First-principles data

clean NiSi(010) (Pnma setting, b the shortest axis), surface Ni atom (bonded to 4 Si, and to C of the adsorbate; 0.1 Å above the adsorbate-free surface's top heavy atom) beside intact adsorbed Co(CO)3(NO), coverage 0.89 per nm² | r2SCAN ΔSCF on r2SCAN+rVV10 geometries (remark: its lab check passed, but had no case like this; the thin slab distorts; the surface is metastable, as it has a lower form; partly dissociated, with a bond stretched by over 18%; its calibration, in a metal, may not carry over; a bond of the surface opens) | Fermi-referenced Ni 2p3/2 XPS binding energy calibrated to a single measured peak: 853.27 eV